Simulation summary

- alpha-aluminum oxide, complex of C incorporated on the Al sublattice and H in an interstitial position, defect charge -1, electron spin 1/2, point symmetry ~C1: DD-PBE0 on HSE06 geometries (remark: this charge is never the stable one) total net spin on aluminum atoms 0.02 electrons, total net spin on carbon atoms 0.71 electrons, total net spin on hydrogen atoms 0.03 electrons, total net spin on oxygen atoms 0.24 electrons